Within derived from HSE06, and from the study of self-trapping (r2SCAN, with the carrier's self-interaction removed), Föppl-structure lithium peroxide is found to have a calculated band gap less the depth of the self-trapped hole's level of 2.23 eV.
As2Te3 (arsenic telluride) (P2_1/c, No. 14) (elements: metals) was studied in r2SCAN+D4, where its energy of the cheapest swap of two unlike atoms equals 0.50 eV.
Within r²SCAN, Ti5Ba6OS15 (C222_1, No. 20) is found to have a net magnetic moment of 0.00 μB/atom.
Mo6LiNa3Se8 (P-1, No. 2) was studied in r²SCAN, where its bulk modulus equals 45 GPa.
Y2Zr6P9 (P-31m) was studied in r²SCAN, where its density equals 4.74 g/cm³, its energy above competing phases equals 60 meV/atom, its cohesive energy equals 5.77 eV/atom and its states at Fermi level equals 0.30 per eV per atom.
Within r²SCAN, orthorhombic scandium tungstate is found to have an electron self-trapping energy of 0.54 eV, a depth of the self-trapped electron's level of 1.82 eV and a depth of the level of an electron self-trapped on W of 1.82 eV.
Within r2SCAN+rVV10, BiSc5Sb4 (P6_3/mmc, No. 194) is found to have a formation energy of -1.07 eV/atom.
Within r²SCAN, the (101) surface of FeRuIrGe (P4/nmm) is found to have a surface energy of 1.93 J/m2.